First-principles data

Calculations on crystalline W3TaN4 on an Al2O3 substrate with r²SCAN (remark: a learned potential made the glass; this method failed its lab check) yield an effective work function of the metal on the dielectric of 4.997 eV. Calculations on largely disordered AlCd on a ZrO2 substrate with r²SCAN (remark: a learned potential made the glass; this method failed its lab check) yield an effective work function of the metal on the dielectric of 3.530 eV.